- FeSc7Cl12 (iron scandium chloride) [R-3, #148]: DFT (r2SCAN) conduction-band density-of-states effective mass 8.8 mₑ, effective conduction band density of states (300 K) 6.5e+20 cm^-3, energy separation to the next conduction band of the same spin 0.00 eV, hole effective mass 3.2 mₑ, m*_DOS,h 3.8 mₑ, 300 K effective density of valence-band states NV 1.9e+20 cm^-3
- intermetallic VNi2Rh5 [Fmm2, #42]: DFT (r2SCAN) magnetic moment at the V site -1.18 μB, magnetic moment at the Ni site 0.89 μB
- intermetallic SrMgAl [Imma, #74]: DFT (r2SCAN) C11 72.1 GPa, C12 13.1 GPa, C13 22.6 GPa, C22 77.6 GPa, C23 22.5 GPa, C33 69.0 GPa
- Ca2CuIrN2 (calcium copper iridium nitride) [Pmmm, #47]: DFT (r2SCAN) Re(ε) at 633 nm 2.0, imaginary part of the relative permittivity at 633 nm 4.0